First-principles data

- α-aluminium oxide (R-3c), Ru_Al center, total spin moment of 2 μB in the -3 charge state and 1 μB in the -4 charge state, with a metastable structure in the -3 charge state: DD-r2SCAN (remark: one charge is never the lowest (negative U); an unsure charge correction; from an extrapolated curve; such values missed their lab check) relaxation energy (charge -4, from the geometry of charge -3) 2.47 eV
- m-hafnium dioxide, As_O center, O sublattice position coordinated by 3 Hf atoms, mean separation 2.08 Å, total spin magnetization 0 μB (charge state +5), 1 μB (charge state +4), metastable state of the +4 defect: DD-r2SCAN (remark: it has rearranged away from the named sites; one charge is never the lowest (negative U); such values missed their lab check) relaxation energy (charge +5, from the geometry of charge +4) 2.45 eV, Huang Rhys factor (charge +5, from the geometry of charge +4) 59, effective phonon energy (charge +5, along the +5/+4 configuration coordinate) 39 meV, relaxation energy (charge +4, from the geometry of charge +5) 1.19 eV, Huang Rhys factor (charge +4, from the geometry of charge +5) 55, effective phonon energy (charge +4, along the +5/+4 configuration coordinate) 18 meV